First-principles data

HSE06 ΔSCF on r²SCAN+rVV10 geometries predicts that a Cl atom (bonded to Ta, and to Hf of the surface; Cl-Ta 2.41 Å, Cl-surface Hf 2.79 Å) of intact adsorbed TaCl5 on pristine (001) facet of m-HfO$_{2}$ (θ = 0.95 nm⁻²) (remark: not checked against measurements; the surface is metastable, as it has a lower form; at best metastable, as a reacted form is lower) has a ΔBE Cl 2p3/2 vs. gaseous TaCl$_{5}$ reference averaged over 5 Cl atoms bonded to Ta of -0.71 eV.